Computed values

the WC(10-11)/PtSi(101) interface was studied in r2SCAN+rVV10, where its ideal work of separation equals 3.43 J/m2, its shortest distance across the interface equals 2.06 angstrom and its ΔΦ (film relative to the substrate) equals -0.901 eV.
Fd-3m LaPt2(110) on R-3m B6O(01-12), fit 2 was studied in r2SCAN+rVV10 (remark: this method failed a lab check: work of separation), where its ideal work of separation equals 2.78 J/m2.
Within r2SCAN+rVV10, the K2HgO2(001)/GaAs(110) interface is found to have an ideal work of separation of 0.185 J/m2, a shortest distance across the interface of 3.35 angstrom and a potential step due to the interface dipole of -0.803 eV.
the NdS(100)/Ni3P(110) interface was studied in r2SCAN+rVV10, where its ideal work of separation equals 2.01 J/m2, its shortest distance across the interface equals 2.30 angstrom and its ΔΦ (film relative to the substrate) equals -2.59 eV.
the tetragonal ZrO2(101)/hexagonal BN(0001) interface was studied in r2SCAN+rVV10, where its ideal work of separation equals 0.427 J/m2, its shortest distance across the interface equals 1.53 angstrom and its potential step due to the interface dipole equals -0.323 eV.
Within r2SCAN+rVV10, the hexagonal MoTe2(0001)/MoO3(100) interface is found to have an ideal work of separation of 0.250 J/m2, a shortest distance across the interface of 3.23 angstrom and a potential step due to the interface dipole of -1.63 eV.
the Te4O9(0001)/RbLuS2(10-14) interface was studied in r2SCAN+rVV10, where its ideal work of separation equals 0.408 J/m2, its shortest distance across the interface equals 2.84 angstrom and its potential step due to the interface dipole equals 0.239 eV.
Within r2SCAN+rVV10, the Ti3InN(111)/AlN(10-10) interface (remark: this method failed a lab check: work of separation) is found to have an ideal work of separation of 3.27 J/m2.